- MeCHO adsorbed on bare W(110), adsorbed without dissociation, 0.88/nm²: vdW-DF2 shortest bond length between an O atom of the adsorbate and an W atom of the surface 2.11 angstrom